{"compound": "bare (10-10) face of AlN", "system": "F atom (bonded to Al of the surface; one of 2 alike) of reacted XeF2 (split into Xe (on Al) and 2 × F (on Al)), coverage 1.08 × 10¹⁴ cm⁻²", "method": "PBEsol ΔSCF on r2SCAN+rVV10 geometries", "remark": "its lab check passed, but had no case like this; other products may be lower", "F 1s BE (vs. E_vac of the adsorbate-free surface, one-point calibration to experiment) [eV]": 689.00}
{"compound": "In2O3(111) (bixbyite, hydroxylated, bridging OH: 3.4 nm⁻²)", "system": "F atom (in F5Mo; bonded to Mo, and to In of the surface) of reacted MoF6 (split into F5MoO (with O from the slab, on In) and F (on In)), coverage 0.56 × 10¹⁴ cm⁻²", "method": "HSE06 ΔSCF on r2SCAN+rVV10 geometries", "remark": "its lab check passed, but had no case like this; other products may be lower", "F 1s BE (vs. E_vac of the adsorbate-free surface, one-point calibration to experiment) [eV]": 689.24}
{"compound": "clean (-111) face of HfO2 in the monoclinic phase", "system": "F atom (in F4W; bonded to W, and to Hf of the surface; F-W 2.25 Å, F-surface Hf 2.06 Å) of the adsorbed product of the step WF5* → WF4* + F* (earlier: WF6 dissociates at its bond to F), coverage 0.76 × 10¹⁴ cm⁻²", "method": "PBEsol ΔSCF on r2SCAN+rVV10 geometries", "remark": "its lab check passed, but had no case like this; the product may have lower forms", "F 1s BE (vs. E_vac of the adsorbate-free surface, one-point calibration to experiment) [eV]": 690.04}
{"compound": "Ru(0001) slab with H adatoms in threefold fcc sites at full monolayer coverage", "system": "F atom (bonded to C; one of 2 alike) of intact adsorbed CF2, coverage 0.99 × 10¹⁴ cm⁻²", "method": "RPBE ΔSCF on r2SCAN+rVV10 geometries", "remark": "its lab check passed, but had no case like this; at best metastable, as a reacted form is lower; a bond of the surface opens", "F 1s BE (vs. E_F, one-point calibration to experiment) [eV]": 685.75}
{"compound": "OH-terminated GaN(0001) with H2O replacing OH on one in four of the top Ga atoms", "system": "F atom (in F6Mo; bonded to Mo, and to Ga of the surface; one of 2 alike) of reacted MoF6 (turned into F6MoO (with O from the slab, on Ga)), coverage 0.95 × 10¹⁴ cm⁻²", "method": "HSE06 ΔSCF on r2SCAN+rVV10 geometries", "remark": "its lab check passed, but had no case like this; the slab has an unscreened polarization field; the surface is metastable, as it has a lower form; the slab's own field lowers the top's lines by roughly 0.2 eV against the substrate's; other products may be lower", "F 1s BE (vs. E_vac of the adsorbate-free surface, one-point calibration to experiment) [eV]": 689.96}
{"compound": "a-Al2O3 (7.2 F/nm²)", "system": "F atom (bonded to C; F-C 1.30 Å; one of 4 alike) of intact adsorbed hexafluorobutadiene, coverage 0.90 × 10¹⁴ cm⁻²", "method": "r2SCAN ΔSCF on r2SCAN+rVV10 geometries", "remark": "its lab check passed, but had no case like this; one small patch, and a learned potential made the glass; the surface is metastable, as it has a lower form", "F 1s BE (vs. E_vac of the adsorbate-free surface, one-point calibration to experiment) [eV]": 694.85}
{"compound": "hydroxylated anatase TiO2(001) at a terminal OH coverage of 4.7 nm⁻²", "system": "F atom (bonded to Ti of the surface; one of 2 alike) of reacted NF3 (split into NO (with O from the slab, with no bond to the surface) and 3 × F (on Ti)), coverage 0.78 × 10¹⁴ cm⁻²", "method": "r2SCAN ΔSCF on r2SCAN+rVV10 geometries", "remark": "its lab check passed, but had no case like this; the real surface's full reconstruction is left out; other products may be lower", "F 1s BE (vs. E_vac of the adsorbate-free surface, one-point calibration to experiment) [eV]": 689.95}